First-principles data

According to r²SCAN+rVV10, the reaction As(CH3)3(g) → As(CH3)2* + CH3* (dissociative adsorption; As(CH3)2 goes to the As atom and CH3 to the Ga atom) at two bonded surface atoms (bare Ga and bare As) on clean GaAs(110) (1.35 nm² cell) (remark: not checked against measurements) has an adsorption energy before reaction (negative if bound) of -1.19 eV and a reaction energy (from the separated reactants to the product) of -1.04 eV.